Computed values

| crystal | system | theory | remark | Ir 4f7/2 binding energy (referenced to the Fermi level, calibrated to one measured line) [eV] | Ir 4f7/2 binding energy shift relative to the substrate peak [eV] | ΔBE_initial(Ir 4f7/2) vs. substrate peak [eV] | core-hole screening contribution to the Ir 4f7/2 BE shift relative to the substrate signal [eV] |
|---|---|---|---|---|---|---|---|
| Ir(111) with one fcc-bound O atom per four top-layer Ir atoms (2×2 periodicity) | surface Ir atom (bonded to 9 Ir, and to C of the adsorbate; 1.1 Å below the adsorbate-free surface's top heavy atom; one of 2 alike) beside intact adsorbed MgCp2, coverage = 0.98/nm2 | r2SCAN ΔSCF on r2SCAN+rVV10 geometries | its lab check passed, but had no case like this; partly dissociated, with a bond stretched by over 18% | 60.37 | -0.44 | -0.54 | 0.10 |